transition-state theory on ωB97M-V//r²SCAN+rVV10 gives the reaction Al(iBu)3 → AlC8H18* + C4H9* (Al(iBu)3 = triisobutylaluminium) on non-crystalline SiO2 with 4.1 surface OH groups per square nanometer (A = 1.45 nm², P = 10 Pa) (remark: r2SCAN+rVV10 missed its lab check on sticking probabilities; one patch of a glass that a learned potential made; the slab has a lower form; with estimated vibrations) a common logarithm of the forward reaction rate coefficient (per second, from the adsorbed state) at 250 °C of 0.1.
transition-state theory on ωB97M-V//r²SCAN+rVV10 predicts that the reaction Mo(CO)6 → MoC6O6(NH2)* (in which the surface's Si-N bond parts, with what it took from the surface in brackets) at a full inhibitor layer of acetic acid (bound by AcOH + NH2* → C2H3O2* + NH3; 4.3 per nm²) on NH2/NH-terminated amorphous Si3N4 (4.3 NH2/nm², 4.3 NH/nm²) (A = 1.16 nm², P = 10 Pa) (remark: not checked against measurements; its edge-sharing tetrahedra may be unusually reactive; one patch of a glass that a learned potential made; the slab has a lower form; with estimated vibrations) has a common logarithm of the forward reaction rate coefficient (per second, from the adsorbed state) at 250 °C of -5.3.
transition-state theory on ωB97M-V//r²SCAN+rVV10 predicts that the reaction Mo(CO)6 → Mo(CO)5* + CO at a full inhibitor layer of HCOOH (bound by HCOOH + OH* → CHO2* + H2O; 4.5 per nm²) on non-crystalline Al2O3 with 7.2 surface OH groups per square nanometer (A = 1.11 nm², P = 10 Pa) (remark: not checked against measurements; from a constrained structure, not a true saddle; one patch of a glass that a learned potential made; the slab has a lower form; with estimated vibrations) has a common logarithm of the forward reaction rate coefficient (per second, from the adsorbed state) at 250 °C of -9.0.
transition-state theory on ωB97M-V//r²SCAN+rVV10 predicts that the reaction Hf(OtBu)4 → Hf(OtBu)3* + OtBu* (Hf(OtBu)4 = tetrakis(tert-butoxo)hafnium) on amorphous HfO2 with 6.7 OH per nm² (2.39 nm² cell, gas at 10 Pa) (remark: r2SCAN+rVV10 missed its lab check on sticking probabilities; a higher saddle may lie on the way; an approximate top, which may be no true saddle; one patch of a glass that a learned potential made; with estimated vibrations) has a common logarithm of the forward reaction rate coefficient (per second, from the adsorbed state) at 250 °C of 3.5.
transition-state theory on optB88-vdW//r²SCAN+rVV10 predicts that the reaction PhPO3H2 → C6H6O3P* + H* (by C-H scission; PhPO3H2 = phenylphosphonic acid) on bare Ru(0001) (1.01 nm² cell, gas at 10 Pa) (remark: r2SCAN+rVV10 missed its lab check on sticking probabilities; with estimated vibrations) has a common logarithm of the forward reaction rate coefficient (per second, from the adsorbed state) at 250 °C of 5.7.